Computed values

According to r²SCAN, with independent particles, Nb5Te4 [I4/m, No. 87] has a film's extinction coefficient k at 365 nm of 2.21 and a film's refractive index n at 365 nm of 2.67.
At the r2SCAN meta-GGA level, Ni5SiB [P4/mmm, No. 123] shows an energy of formation of -0.34 eV per atom.
At the linear response in r²SCAN level, YMoB3 [P21/m, No. 11] shows an electron-phonon coupling λ in r2SCAN, with any correction for spin-orbit coupling of 0.22.
At the r2SCAN meta-GGA level, the (130) surface plane of K3Pd2O4 [Cmcm, No. 63] shows a work function of 3.35 eV.
At the HSE06 hybrid DFT level, La2W3O12 [C2/c] shows a calculated band gap of 5.38 eV.
At the r²SCANh level, BaMg2Al2N4 [Cm, No. 8] shows a calculated least direct gap of 3.56 eV, a calculated band gap with spin-orbit coupling of 3.33 eV, a density of 4.28 g/cm³ and an energy above competing phases of 6 meV/atom.
In experiments on As2O5 (P212121), the cohesive energy is 4.32 eV per atom. In experiments on As2O5 (phase not stated), the density is 4.32 g/cm³ (described as amorphous powder). At the r²SCAN+rVV10 level, As2O5 [P212121, No. 19] shows a density of 4.52 g/cm³, an energy above competing phases of -155 meV/atom and a cohesive energy of 4.17 eV/atom.
At the r2SCAN meta-GGA level, Ba5Bi3O [I4/mcm, No. 140] shows a net moment of 0.00 μB per atom.